Computed values

A-type La2O3, O–Y complex (O_{i}–Y_{La}), defect charge +2, O site with CN = 4, host d(O–La) = 2.37–2.45 Å
functional: r²SCAN
Bader charge of O (mean over 2 atoms 1.4 Å from the defect's centre): -0.77 e
Bader charge of O (one atom 2.7 Å from the defect's centre): -1.40 e
Bader charge of O (mean over 2 atoms 2.8 Å from the defect's centre): -0.77 e
Bader charge of La (one atom 3.0 Å from the defect's centre): 2.13 e
Bader charge of O (mean over 2 atoms 3.2 Å from the defect's centre): -1.38 e
Bader charge of La (mean over 2 atoms 3.2 Å from the defect's centre): 2.08 e

SiO2(101) (α-cristobalite, single SiOH: 4.9 nm⁻²), surface O atom (bonded to H and Si, and to Mn of the adsorbate; 0.1 Å above the adsorbate-free surface's top heavy atom) beside the adsorbed product of the step O-H* + MnCp2 → O-Mn(C5H5)* + CpH, coverage = 0.61/nm2
functional: r2SCAN on r2SCAN+rVV10 geometries
remark: the product may have lower forms
Bader charge of O (ground state): -1.45 e
Bader charge of O (with the core hole, counting its charge): -1.07 e

β-Ga2O3 [C2/m], S on O's site next to interstitial Ga, charge +3, on the Ga site with 4 O at 1.84 to 1.87 Å and the O site with 3 Ga at 1.84 to 1.94 Å
functional: r²SCAN
Bader charge of O (one atom 4.7 Å from the defect's centre): -1.29 e
Bader charge of Ga (one atom 5.0 Å from the defect's centre): 1.92 e
Bader charge of Ga (one atom 6.4 Å from the defect's centre): 1.79 e

monoclinic ZrO2 [P21/c], F on O's site next to Sr on Zr's site, charge -1, on the O site with 3 Zr at 2.05 to 2.16 Å
functional: r²SCAN
Bader charge of O (one atom 3.3 Å from the defect's centre): -1.36 e
Bader charge of O (one atom 3.4 Å from the defect's centre): -1.36 e
Bader charge of O (mean over 2 atoms 3.5 Å from the defect's centre): -1.33 e
Bader charge of O (one atom 3.6 Å from the defect's centre, the lower in value of 2 sorts there): -1.36 e
Bader charge of O (one atom 3.6 Å from the defect's centre, the higher in value of 2 sorts there): -1.30 e
Bader charge of Zr (one atom 4.1 Å from the defect's centre): 2.64 e